crystal & space group & system & method & remark & result \\
\hline
ordered Sr$_{0.5}$Ca$_{0.5}$S$_{3}$ & P$\bar{4}$, No. 81 & - & HSE & - & E$_{form}$ -1.03 eV per atom \\
ordered Ba$_{0.25}$Ca$_{0.75}$AgSn & C2, No. 5 & - & BLYP & doubtful: it includes the strain energy of another functional's geometry & ΔH$_{mix}$ relative to BaAgSn (Imm2) and CaAgSn (Imm2) 15.44 meV atom⁻¹ \\
LiSn$_{2}$I$_{5}$ & C2, No. 5 & -1% uniaxial strain along [100] & PET-OMAD-S+D3(BJ) (machine-learned potential) & - & strain-induced change in total energy 0.264 meV atom⁻¹; applied uniaxial stress (σ > 0 for tension) -0.247 GPa \\
CsPdBr3 & C2/m & - & SevenNet-0 (machine-learned potential) & doubtful: it relaxed to a cell whose proportions differ from the given one's by over 8% & cell volume per atom 40.2 Å3/atom \\
NbZrCN & Pmm2, No. 25 & - & HSE & - & theoretical E$_{gap}$ 0.00 eV \\
ordered SnS$_{0.75}$Se$_{0.25}$ & C2/m, No. 12 & - & AM05 & - & cell volume per atom 24.4 Å3/atom \\
MgScZr$_{2}$ & P4mm, No. 99 & - & MACE-MPA-0 (machine-learned potential) & - & min. optical phonon freq. at Γ (imag. as negative) 95.51 cm-1 \\
Ca$_{3}$PbSe$_{4}$ & Pmmm, No. 47 & - & GGA-PBEsol & - & E$_{form}$ -1.66 eV per atom \\
ZnAlAsSe & R3m, No. 160 & - & PET-OMAD-S (machine-learned potential) & - & cell volume per atom 22.6 Å3/atom \\
Ca$_{3}$LaFe$_{4}$C$_{4}$ & I4mm, No. 107 & -0.5% biaxial strain in the (100) plane & SevenNet-0 (machine-learned potential) & - & min. optical phonon freq. at Γ (imag. as negative) 64.11 cm-1 \\
NbCuIn2 & P4/mmm & - & MACE-MPA-0 (machine-learned potential) & - & elastic tensor component C$_{44}$ 83.80 GPa; Voigt-Reuss-Hill Poisson ratio ν$_{VRH}$ 0.285; longitudinal sound speed in the polycrystalline material 4.793 km s⁻¹; transverse sound velocity v$_{t}$ of the polycrystalline aggregate 2.630 km s⁻¹; Debye characteristic temperature from elastic data 332.7 K \\
Ag$_{2}$CdSiSeTe$_{3}$ & Cm, No. 8 & - & HISS & - & cell volume per atom 29.8 Å3/atom \\